{"formula": "Pt2Si", "sg": "I4/mmm", "case": "Pt vacancy", "xc": "GGA-PBEsol", "remark": "the same calculation in r2SCAN missed its lab check on diffusion in compounds", "Em in the basal plane [eV]": 1.30, "sum of defect formation energy and basal-plane migration barrier, stoichiometric crystal at 300 °C [eV]": 2.59, "migration barrier along c [eV]": 1.84, "Q∥c (formation plus migration), stoichiometric crystal at 300 °C [eV]": 3.13}
{"formula": "MgSiO3 (amorphous)", "case": "reaction Mg-O + H2O → Mg-OH + H-O of one molecule with one Mg-O bond, at one 3.04 Å bond picked as typical, with the attacked Mg bonded to 5 O, and the leaving O to 2 Si at angles of 77° and 149° to the bond", "xc": "transition-state theory on r2SCAN+rVV10", "remark": "not checked against measurements; a learned potential made the glass; other bonds change too; the search is unsure in glasses with a metal; includes the molecule's move from another atom, where it may react more easily; the attacked bond doesn't fully break; no tunnelling or back reaction", "decadic logarithm of the rate coefficient in s⁻¹ for a molecule in the site neighbouring the bond at 400 °C": -0.4, "decadic logarithm of the rate coefficient in s⁻¹ for a molecule in the site neighbouring the bond at 900 °C": 5.4}